First-principles data

naldrettite (Pd₂Sb) by DFT-r2SCAN => electronic DOS in a window of about ±0.4 eV centered on the Fermi energy 0.287 states/eV per atom, Voigt–Reuss–Hill shear modulus 41.27 GPa, polycrystalline Young's modulus (Hill) 112.5 GPa, Poisson's ratio (Voigt–Reuss–Hill average) 0.363, speed of sound (longitudinal, polycrystalline) 4.272 km/s, speed of sound (shear waves, polycrystal) 1.980 km/s
Y₃TaCo₈ (#160) by DFT-r2SCAN => electronic DOS in a window of about ±0.4 eV centered on the Fermi energy 0.840 states/eV per atom, spin polarisation of the electronic states near the Fermi level -34.66 %, highest spin moment of any atom 1.355 μB
Mn₄Co₈SnPb₃ (#221), ε_[001] = +0.8%, uniaxial by DFT-r2SCAN => electronic DOS in a window of about ±0.4 eV centered on the Fermi energy 0.596 states/eV per atom, spin polarisation of the electronic states near the Fermi level -10.59 %, highest spin moment of any atom 3.587 μB
Co2AlSi (Fm-3m), no spin by WC => electronic DOS in a window of about ±0.4 eV centered on the Fermi energy 0.762 states/eV per atom
La₅ScSb₆ (#12) by TM => electronic DOS in a window of about ±0.4 eV centered on the Fermi energy 0.198 states/eV per atom
CrMoB₄ (#191) by DFT-HSE06 => electronic DOS in a window of about ±0.4 eV centered on the Fermi energy 0.242 states/eV per atom, spin polarisation of the electronic states near the Fermi level 16.76 %, highest spin moment of any atom 2.539 μB
Ta2Sn2S7Se (P3m1), at 1 GPa by HSE06+D3(BJ) => electronic DOS in a window of about ±0.4 eV centered on the Fermi energy 0.231 states/eV per atom
Ti₂ZrTaW₄Si₄ (#38) by optB86b-vdW => electronic DOS in a window of about ±0.4 eV centered on the Fermi energy 0.717 states/eV per atom
Ag₂MnGaSe₄ (#5) by DFT-r2SCAN => electronic DOS in a window of about ±0.4 eV centered on the Fermi energy 0.308 states/eV per atom, spin polarisation of the electronic states near the Fermi level 87.52 %, highest spin moment of any atom 4.048 μB
Ba₂Cu₂BiAs (#187), pressurized to 0.5 GPa by DFT-PBEsol => electronic DOS in a window of about ±0.4 eV centered on the Fermi energy 0.244 states/eV per atom
CoPt₂Pd₅ (#139), non-spin-polarized by BEEF-vdW => electronic DOS in a window of about ±0.4 eV centered on the Fermi energy 1.911 states/eV per atom
Ti₂AsPSe₈ (#12) by r2SCAN+D3(BJ) => electronic DOS in a window of about ±0.4 eV centered on the Fermi energy 0.356 states/eV per atom